Crystal  Symmetry  Case  Method  Remark  Result
ReVW$_{2}$S$_{8}$  Imm2  -  PBEsol  doubtful: it includes the strain energy of another functional's geometry  E$_{form}$ -0.95 eV per atom
Al$_{3}$Ag$_{2}$  I4/mmm  -  EAM (force field)  -  V/N 16.7 Å^3/atom
Ga$_{2}$Ir$_{2}$Fe$_{2}$TiZr  I222  -  PET-OMat-S (machine-learned potential)  -  E$_{form}$ -0.52 eV per atom
LaFeSe3  Pnma  -  PBEsol  -  DOS near E$_{F}$ (about ±0.4 eV) 0.824 states/eV per atom; electron spin polarization in an energy window around E$_{F}$ -43.74 %; largest single-site spin moment (m$_{max}$) 2.365 μ_B
PdFeBaP$_{2}$  F222  -  HSE06  -  magnetic moment per atom 0.00 μB per atom
ScCl3  P21/c  at 8 GPa  GLLB-SC  -  effective mass of electrons 1.91 m_0
Ga$_{2}$BiAg$_{3}$Se$_{6}$  I-4  -  PET-MAD-S 1.6 (machine-learned potential)  -  V/N 27.2 Å^3/atom
Ni$_{4}$Pt  I4/m  +2.4% equibiaxial strain in (001)  PBEsol+DMFT  -  computed E$_{g}$ 0.00 eV
RuSbP  Pmn2$_{1}$  -  PBEsol  -  V/N 17.5 Å^3/atom
C$_{6}$H$_{2}$Ga$_{2}$Cl$_{2}$O$_{4}$  P-1  ε_[100] = -0.8%, uniaxial  HSE06+D3  -  computed minimum direct band gap 2.731 eV; ΔE vs. the undeformed cell 0.216 meV/atom; stress along the uniaxial loading direction (positive for tension) -0.084 GPa
BaSiO3  P212121  -2.4% biaxial strain in the (001) plane  SCAN0  -  computed E$_{g}$ 7.45 eV
Al$_{5}$Co$_{3}$Ti  Imm2  same cell size and shape as TiPt$_{3}$Al$_{5}$  OFR2  -  DOS near E$_{F}$ (about ±0.2 eV) 0.858 states/eV per atom